Relaxed structures from a DFT study of the Al vacancy at the As core of the 30° Shockley partial in AlAs (F-43m)

They can include metastable forms and reference structures, such as a clean host or a free molecule. Learned potentials proposed many of the starting structures, and made any amorphous part.

The defect in the dipole's cell (Al287As288, charge -1, net moment 2 μB), relaxed in r2SCAN:
575
Lattice="21.4726 -19.6914 0.9582 20.3661 19.6914 -0.876 0 0 16.0645" pbc="T T T"
As 12.514 9.429 -0.387
Al 14.849 10.228 -0.26
Al 28.765 10.245 -0.309
As 17.211 6.144 -0.21
As 24.179 6.132 -0.173
Al 19.53 6.95 -0.175
Al 26.487 6.953 -0.229
As 19.513 9.411 -0.19
As 26.462 9.405 -0.231
Al 21.832 10.226 -0.182
As 14.881 12.696 -0.236
Al 17.215 13.508 -0.158
Al 24.157 13.507 -0.174
As 21.934 2.854 -0.09
Al 24.24 3.676 -0.116
As 21.84 12.685 -0.148
As 17.283 15.971 -0.072
As 24.189 15.962 -0.101
Al 22.048 0.398 0.037
Al 19.622 16.806 -0.045
As 12.943 -0.44 0.105
As 19.741 -0.414 0.062
Al 15.186 0.435 0.082
As 17.578 -3.684 0.218
Al 19.885 -2.869 0.176
Al 26.906 -2.867 0.228
As 29.34 -6.951 0.381
As 31.688 -3.597 0.373
Al 12.966 -2.89 0.355
Al 10.739 -6.284 0.482
Al 31.669 -6.091 0.472
As 10.746 -3.887 0.506
As 8.399 -7.013 0.601
Al 6.132 -2.888 0.721
Al 34.048 -2.853 0.811
As 6.208 -0.427 0.866
Al 3.968 0.436 0.965
As 41.29 -0.422 1.06
Al 38.997 0.415 1.119
As 34.259 -0.394 1.195
As 4.255 2.884 1.198
Al 6.635 3.652 1.271
As 6.669 6.129 1.367
As 11.422 2.65 1.528
Al 34.579 3.771 1.467
As 34.591 6.211 1.51
Al 9.018 6.925 1.543
Al 11.347 10.258 1.603
As 32.258 3.044 1.663
Al 13.632 3.643 1.748
As 13.7 6.128 1.692
Al 29.947 7.017 1.658
As 29.937 9.455 1.68
As 9.936 -0.483 1.791
Al 27.7 3.695 1.829
As 20.698 6.131 1.841
As 27.656 6.15 1.774
Al 16.017 6.945 1.784
Al 23.011 6.948 1.834
As 16.021 9.413 1.76
As 22.99 9.405 1.822
Al 18.346 10.226 1.817
Al 25.304 10.226 1.785
As 25.306 12.679 1.817
As 18.438 2.859 1.89
As 25.407 2.859 1.898
Al 20.75 3.672 1.904
As 18.369 12.689 1.851
Al 20.693 13.51 1.871
Al 23.079 16.804 1.934
As 23.247 -0.423 2.046
As 30.12 -0.421 2.001
Al 25.547 0.405 2.012
As 20.752 15.97 1.955
As 16.263 -0.407 2.135
Al 18.562 0.404 2.066
Al 32.266 0.674 2.114
As 18.771 -16.814 2.2
Al 21.093 -15.986 2.164
As 21.151 -13.525 2.245
As 21.073 -3.69 2.19
Al 16.402 -2.86 2.223
Al 23.387 -2.877 2.189
Al 16.538 -12.679 2.306
Al 23.48 -12.711 2.252
As 16.532 -10.229 2.336
As 23.496 -10.247 2.283
Al 18.847 -9.414 2.289
Al 25.826 -9.436 2.324
As 18.819 -6.959 2.277
As 25.814 -6.97 2.299
Al 21.134 -6.146 2.256
As 28.102 -3.684 2.278
Al 30.432 -2.856 2.327
Al 28.142 -6.151 2.367
Al 14.17 -6.141 2.369
As 14.114 -3.696 2.363
Al 9.569 -2.854 2.41
As 30.495 -10.277 2.462
Al 11.892 -9.438 2.47
As 11.875 -7 2.508
As 32.84 -6.947 2.51
Al 7.25 -6.183 2.621
Al 35.186 -6.17 2.72
As 7.281 -3.744 2.677
Al 7.702 0.325 2.708
As 35.244 -3.702 2.805
Al 37.603 -2.893 2.902
As 2.86 -0.424 2.971
Al 0.574 0.419 3.027
As 37.827 -0.434 3.105
Al 35.55 0.405 3.18
As 7.852 2.781 3.248
As 35.685 2.872 3.436
Al 10.259 3.506 3.463
Al 33.435 7.007 3.54
As 10.193 6.031 3.561
As 12.512 9.412 3.633
Al 31.105 3.845 3.679
As 31.101 6.266 3.665
Al 12.503 6.924 3.671
Al 28.774 10.252 3.703
As 14.893 2.829 3.791
As 28.862 2.877 3.836
As 17.196 6.118 3.804
As 24.182 6.135 3.84
Al 19.517 6.938 3.842
Al 26.489 6.964 3.786
As 19.51 9.402 3.826
As 26.467 9.416 3.783
Al 14.843 10.226 3.755
Al 21.83 10.224 3.834
As 14.87 12.698 3.784
Al 24.169 13.513 3.839
As 21.934 2.856 3.92
Al 17.213 3.648 3.87
Al 24.236 3.679 3.898
As 21.849 12.686 3.868
Al 17.205 13.506 3.86
As 24.229 15.974 3.916
Al 22.072 0.401 4.04
Al 28.953 0.413 3.998
As 17.265 15.97 3.954
Al 19.601 16.802 3.973
As 12.609 -0.454 4.068
As 19.778 -0.42 4.06
As 26.675 -0.426 4.057
Al 14.912 0.36 4.087
As 22.235 -16.811 4.166
Al 17.629 -15.982 4.225
Al 24.576 -15.992 4.172
As 17.592 -3.691 4.225
As 24.571 -3.698 4.219
Al 19.894 -2.873 4.188
As 17.675 -13.522 4.299
As 24.636 -13.528 4.261
Al 19.994 -12.701 4.261
Al 26.979 -12.724 4.319
As 26.998 -10.251 4.344
As 20.003 -10.241 4.294
Al 22.325 -9.427 4.287
As 22.304 -6.967 4.272
Al 24.629 -6.158 4.293
Al 17.652 -6.142 4.288
Al 26.891 -2.876 4.254
As 13.067 -10.25 4.445
Al 15.374 -9.42 4.357
Al 29.334 -9.435 4.446
As 15.348 -6.974 4.355
As 29.341 -6.952 4.399
As 31.7 -3.608 4.395
Al 12.95 -2.81 4.38
Al 10.683 -6.121 4.496
Al 31.673 -6.104 4.49
As 10.641 -3.656 4.5
As 8.394 -6.996 4.614
Al 6.194 -2.89 4.72
Al 34.072 -2.877 4.81
As 6.474 -0.43 4.79
Al 4.141 0.405 4.931
As 41.22 -0.424 5.086
Al 32.231 0.674 5.078
As 34.376 -0.434 5.181
Al 38.93 0.418 5.156
As 4.289 2.866 5.203
Al 6.657 3.649 5.238
As 6.675 6.124 5.365
Al 34.585 3.766 5.467
As 34.592 6.206 5.529
Al 9.024 6.906 5.528
As 32.273 3.023 5.644
Al 11.346 10.254 5.615
As 11.395 2.746 5.657
As 13.687 6.107 5.712
Al 29.94 7.024 5.693
As 29.933 9.46 5.7
Al 13.715 3.626 5.776
Al 27.687 3.701 5.834
As 27.649 6.155 5.789
Al 16.014 6.932 5.795
Al 23.012 6.945 5.848
As 16.015 9.402 5.773
As 22.988 9.401 5.839
Al 18.342 10.219 5.83
Al 25.301 10.217 5.802
As 25.295 12.669 5.838
As 18.441 2.856 5.893
As 25.397 2.86 5.912
Al 20.753 3.67 5.916
As 20.699 6.128 5.855
As 18.368 12.683 5.863
Al 20.693 13.507 5.881
Al 23.077 16.81 5.933
As 16.294 -0.42 6.041
As 30.227 -0.385 5.986
Al 18.584 0.4 6.04
Al 25.51 0.405 6.048
As 20.752 15.969 5.961
As 23.22 -0.426 6.072
As 18.754 -16.813 6.222
Al 21.08 -15.984 6.182
As 21.068 -3.693 6.21
Al 16.42 -2.867 6.227
Al 23.38 -2.88 6.209
Al 11.735 0.32 6.201
As 21.144 -13.523 6.261
Al 16.538 -12.681 6.324
Al 23.473 -12.704 6.266
As 23.493 -10.241 6.298
Al 18.845 -9.416 6.308
Al 25.825 -9.432 6.34
As 18.816 -6.961 6.298
As 25.817 -6.965 6.315
Al 21.131 -6.149 6.275
As 14.143 -3.738 6.324
As 28.114 -3.672 6.293
Al 30.445 -2.831 6.336
As 16.531 -10.23 6.359
As 11.878 -7.009 6.447
Al 14.184 -6.174 6.372
Al 28.146 -6.143 6.384
As 30.5 -10.293 6.47
Al 11.891 -9.446 6.453
As 32.837 -6.951 6.531
Al 7.239 -6.211 6.644
Al 9.553 -3.01 6.628
Al 35.178 -6.159 6.743
As 7.239 -3.772 6.728
As 35.224 -3.687 6.844
Al 37.582 -2.881 6.926
As 2.884 -0.414 6.906
Al 7.397 0.415 6.943
Al 0.589 0.418 6.992
As 37.74 -0.416 7.146
As 9.577 -0.607 7.253
Al 35.443 0.45 7.276
As 7.79 2.844 7.29
As 35.66 2.9 7.467
Al 10.187 3.58 7.584
As 10.175 6.072 7.587
Al 33.426 7.012 7.558
As 12.511 9.413 7.648
Al 31.101 3.768 7.685
As 31.11 6.212 7.67
Al 12.505 6.929 7.692
Al 28.767 10.241 7.724
As 14.955 2.85 7.828
As 28.84 2.889 7.839
As 17.209 6.136 7.82
Al 26.487 6.953 7.809
As 19.51 9.407 7.842
As 26.462 9.405 7.802
Al 14.845 10.225 7.768
As 14.875 12.696 7.794
As 21.932 2.854 7.938
Al 17.267 3.676 7.886
Al 24.238 3.676 7.92
As 24.179 6.131 7.859
Al 19.53 6.946 7.857
Al 21.83 10.223 7.85
As 21.836 12.682 7.885
Al 17.21 13.508 7.871
Al 24.152 13.501 7.857
As 24.177 15.958 7.932
As 26.71 -0.415 8.045
Al 28.998 0.445 7.958
As 17.276 15.972 7.958
Al 19.614 16.806 7.983
As 19.746 -0.417 8.083
Al 15.232 0.403 8.075
Al 22.05 0.398 8.068
As 22.24 -16.812 8.171
Al 17.614 -15.981 8.248
Al 24.581 -15.992 8.17
As 17.585 -3.689 8.247
As 24.575 -3.693 8.233
Al 19.89 -2.87 8.208
As 12.993 -0.466 8.186
As 17.671 -13.521 8.319
As 24.637 -13.529 8.266
Al 19.991 -12.701 8.279
Al 26.98 -12.732 8.324
As 20.003 -10.241 8.311
Al 22.325 -9.426 8.305
As 22.307 -6.966 8.288
Al 24.63 -6.154 8.308
Al 17.646 -6.143 8.307
Al 13.024 -2.921 8.34
Al 26.895 -2.866 8.265
As 26.998 -10.258 8.354
Al 15.365 -9.422 8.381
As 15.338 -6.973 8.383
As 29.339 -6.958 8.412
As 31.69 -3.604 8.412
As 13.048 -10.231 8.461
Al 29.334 -9.442 8.453
Al 10.748 -6.301 8.504
Al 31.667 -6.095 8.506
As 10.782 -3.896 8.512
As 8.403 -7.014 8.63
Al 6.115 -2.9 8.743
Al 34.047 -2.823 8.851
As 6.163 -0.429 8.875
Al 3.926 0.438 8.981
As 41.271 -0.419 9.081
Al 38.97 0.414 9.142
As 34.203 -0.373 9.236
As 4.245 2.884 9.23
Al 6.614 3.675 9.29
As 6.658 6.142 9.394
Al 34.544 3.76 9.508
As 34.586 6.204 9.546
Al 9.007 6.925 9.561
Al 11.346 10.258 9.633
As 11.435 2.819 9.675
As 32.237 3.021 9.671
As 13.702 6.135 9.73
Al 29.95 7.011 9.696
As 29.939 9.452 9.712
As 9.603 -0.616 9.789
Al 13.757 3.669 9.8
As 27.659 6.145 9.808
Al 16.03 6.948 9.814
As 16.019 9.414 9.791
Al 18.346 10.227 9.847
Al 25.305 10.223 9.819
As 25.302 12.676 9.849
As 18.45 2.86 9.921
As 25.411 2.858 9.932
Al 20.763 3.674 9.938
Al 27.71 3.688 9.875
As 20.702 6.132 9.874
Al 23.016 6.948 9.868
As 22.991 9.405 9.855
As 18.365 12.69 9.882
Al 20.69 13.51 9.902
As 30.078 -0.43 9.972
As 20.743 15.971 9.985
Al 23.068 16.806 9.966
As 23.244 -0.423 10.081
Al 11.79 0.407 10.098
Al 18.6 0.407 10.097
Al 25.545 0.402 10.053
As 18.76 -16.816 10.231
Al 21.083 -15.987 10.192
As 21.073 -3.691 10.225
Al 23.387 -2.878 10.224
As 16.303 -0.413 10.15
As 21.146 -13.527 10.275
Al 16.531 -12.683 10.344
Al 23.475 -12.712 10.28
As 23.491 -10.249 10.313
Al 18.845 -9.416 10.324
As 18.818 -6.961 10.313
As 25.809 -6.974 10.329
Al 21.134 -6.148 10.29
As 28.092 -3.691 10.308
Al 16.432 -2.867 10.259
Al 30.413 -2.838 10.346
Al 32.212 0.669 10.33
As 16.531 -10.232 10.376
Al 25.821 -9.438 10.352
Al 14.18 -6.157 10.402
Al 28.135 -6.152 10.395
As 14.137 -3.703 10.377
Al 9.575 -3.012 10.438
As 30.495 -10.28 10.488
Al 11.895 -9.445 10.502
As 11.881 -7.004 10.538
As 32.839 -6.948 10.543
Al 7.246 -6.2 10.651
As 7.259 -3.754 10.706
Al 35.183 -6.162 10.752
As 35.242 -3.697 10.837
Al 7.51 0.41 10.768
Al 37.599 -2.886 10.933
As 2.844 -0.421 10.999
As 37.82 -0.429 11.135
Al 0.556 0.419 11.052
Al 35.524 0.381 11.226
As 7.821 2.825 11.289
As 35.668 2.86 11.469
Al 10.196 3.594 11.623
As 10.177 6.084 11.601
Al 33.433 7.007 11.575
Al 31.138 3.829 11.714
As 31.104 6.258 11.7
Al 12.509 6.934 11.718
As 12.512 9.418 11.665
Al 28.78 10.25 11.738
As 17.206 6.134 11.839
Al 26.497 6.962 11.821
As 26.471 9.416 11.817
Al 14.845 10.23 11.788
As 14.87 12.701 11.814
As 14.936 2.86 11.855
As 28.886 2.861 11.867
Al 17.263 3.671 11.911
Al 24.247 3.678 11.934
As 24.189 6.135 11.874
Al 19.528 6.947 11.875
As 19.513 9.409 11.858
Al 21.834 10.228 11.866
As 21.849 12.69 11.899
Al 17.205 13.51 11.893
Al 24.168 13.515 11.873
As 24.225 15.977 11.945
Al 28.986 0.385 12.018
As 21.943 2.857 11.956
As 17.264 15.973 11.984
Al 19.6 16.804 12.007
As 19.788 -0.417 12.105
As 26.687 -0.423 12.092
Al 15.066 0.411 12.122
Al 22.086 0.402 12.084
As 22.226 -16.811 12.194
Al 24.564 -15.987 12.204
Al 19.903 -2.871 12.227
As 12.734 -0.409 12.247
Al 17.608 -15.99 12.256
As 17.673 -13.527 12.333
As 24.63 -13.524 12.291
Al 19.991 -12.704 12.293
As 20.003 -10.243 12.327
Al 22.325 -9.428 12.32
As 22.305 -6.968 12.305
Al 24.629 -6.158 12.326
Al 17.657 -6.143 12.325
As 17.598 -3.689 12.27
As 24.571 -3.699 12.253
Al 26.89 -2.873 12.285
Al 26.968 -12.715 12.352
As 26.996 -10.244 12.372
Al 15.374 -9.415 12.396
As 15.348 -6.963 12.399
As 29.342 -6.942 12.424
As 31.705 -3.587 12.416
Al 12.949 -2.862 12.366
As 13.069 -10.247 12.481
Al 29.33 -9.422 12.469
Al 10.693 -6.137 12.53
Al 31.673 -6.081 12.516
As 10.644 -3.658 12.546
As 8.398 -6.994 12.647
Al 6.187 -2.89 12.762
Al 34.085 -2.854 12.85
As 6.441 -0.427 12.852
Al 32.283 0.668 12.931
Al 4.109 0.412 12.971
As 41.226 -0.423 13.122
Al 38.935 0.415 13.184
As 4.273 2.872 13.236
As 34.424 -0.441 13.27
Al 6.632 3.669 13.309
As 6.665 6.142 13.397
Al 34.573 3.766 13.5
As 34.597 6.209 13.561
Al 9.003 6.953 13.571
Al 11.346 10.268 13.648
As 11.374 2.824 13.718
As 32.286 2.998 13.691
Al 29.948 7.02 13.725
As 29.937 9.459 13.736
Al 13.723 3.645 13.836
As 13.689 6.121 13.753
As 27.658 6.148 13.823
Al 16.019 6.94 13.833
As 16.017 9.408 13.805
Al 25.304 10.221 13.834
As 18.453 2.863 13.938
As 25.411 2.859 13.949
Al 27.709 3.691 13.858
As 20.703 6.133 13.889
Al 23.017 6.948 13.88
As 22.99 9.404 13.87
Al 18.345 10.223 13.863
As 18.37 12.687 13.895
As 25.298 12.672 13.869
Al 20.695 13.511 13.915
As 30.284 -0.361 14.018
Al 20.765 3.674 13.952
As 20.755 15.972 13.993
Al 23.082 16.812 13.971
As 16.295 -0.411 14.116
As 23.238 -0.423 14.116
Al 18.597 0.409 14.086
Al 25.535 0.403 14.087
As 18.752 -16.814 14.249
Al 21.076 -15.985 14.214
As 21.073 -3.691 14.248
Al 23.387 -2.878 14.244
As 21.145 -13.524 14.293
Al 23.473 -12.703 14.302
As 23.495 -10.241 14.331
Al 18.848 -9.414 14.342
As 18.819 -6.959 14.334
As 25.82 -6.964 14.347
Al 21.135 -6.147 14.309
As 28.121 -3.669 14.32
Al 16.417 -2.864 14.266
Al 11.593 0.427 14.319
Al 16.539 -12.678 14.356
As 16.534 -10.227 14.394
Al 25.827 -9.431 14.374
Al 14.174 -6.143 14.408
Al 28.149 -6.138 14.412
As 14.116 -3.683 14.369
Al 30.446 -2.799 14.352
As 30.492 -10.258 14.496
Al 11.893 -9.44 14.487
As 11.878 -7 14.491
As 32.837 -6.938 14.558
Al 7.242 -6.205 14.679
Al 9.551 -2.978 14.683
Al 35.182 -6.162 14.777
As 7.244 -3.767 14.758
As 35.234 -3.696 14.875
Al 37.589 -2.88 14.962
As 2.894 -0.414 14.958
Al 0.597 0.419 15.031
Al 7.41 0.441 14.996
As 37.783 -0.419 15.195
As 9.554 -0.604 15.318
Al 35.497 0.45 15.29
As 7.811 2.871 15.319
As 35.674 2.901 15.494
As 10.164 6.135 15.601
Al 33.43 7.017 15.584
Al 10.218 3.656 15.711
Al 31.121 3.762 15.698
As 31.118 6.209 15.71
Al 12.501 6.947 15.738
As 14.95 2.875 15.876
As 28.857 2.889 15.879
Al 17.26 3.684 15.924
Al 29.049 0.446 15.977
As 26.751 -0.412 16.092
As 22.239 -16.811 16.203
Al 24.579 -15.992 16.213
Al 17.624 -15.98 16.279
As 17.678 -13.52 16.35
As 24.639 -13.528 16.302
Al 19.996 -12.7 16.312
As 20.008 -10.24 16.343
Al 22.33 -9.425 16.338
As 22.312 -6.965 16.321
Al 24.636 -6.152 16.341
Al 17.643 -6.139 16.339
As 24.584 -3.691 16.267
Al 26.983 -12.731 16.371
As 27 -10.256 16.391
Al 15.363 -9.41 16.408
As 15.331 -6.958 16.411
As 13.049 -10.226 16.495
Al 29.334 -9.434 16.494
